1. C-for-Si substitution in the near-interface region of the SiO₂/4H-SiC(11̄00) stack, 2.7 Å from interface 1 in a-SiO₂, coordinated by 4 O: HISS (remark: one site in one model; one charge is only metastable; the same calculation in HSE06 missed its lab check) Fermi level above the 4H-SiC VBM at which charge states 0 and -2 have equal formation energy 3.84 eV
2. interstitial C near the interface of Al2O3 on 4H-SiC(0001), 0.7 Å into the amorphous Al2O3 from interface 1, the Si face, (0001), of 4H-SiC against Al2O3, bonded to 1 C + 3 Si at charge +2, bonded to 4 Si at charge -2: TASK (remark: one site in one model; a metastable level in HSE06; includes a wider rearrangement of the stack; the defect moves or rebonds away from this site; its depth differs with its charge; the same calculation in HSE06 missed its lab check) Fermi level above the 4H-SiC VBM at which charge states +1 and 0 have equal formation energy 0.69 eV